First-principles data

tetragonal ordered ZnTe₀.₅Se₀.₅ (I4̄2d, No. 122) | r2SCAN+rVV10 | ΔEf: -0.67 eV atom⁻¹
rhombohedral Lu₂S₃ (R3̄c, No. 167), (011̄2) face | the study of adsorption in HSE06+D4 (starting from r2SCAN's structures) | HSE06-D4 adsorption energy of CO: -0.61 eV
monoclinic Ca₂₄Mg₇AuO₃₂ (C2/m, No. 12), (0 2 1) face | r2SCAN | surface energy per unit area: 1.39 J/m2
KBaRhMoO6 (F-43m), (311) surface | r2SCAN (remark: may be polar) | surface energy per unit area: 1.29 J/m2
orthorhombic TaPtSi (Pnma, No. 62), (0 1 2) face | r2SCAN | work function Φ: 4.57 eV
Ta4GaC2 (Cmcm), interstitial He | r2SCAN | binding energy of an extra helium atom to the host lattice: -4.16 eV | volume change on inserting one He atom: 7.7 Å3 | change in total magnetization of the cell upon insertion of one He atom: 0.00 μB
hexagonal LuGa₃ (P6₃/mmc, No. 194), (202̄1) face | r2SCAN | surface energy per unit area: 1.02 J/m2
hexagonal Mo₅N₆ (P6₃/mcm, No. 193) | r2SCAN | mean atomic volume: 10.4 Å³/atom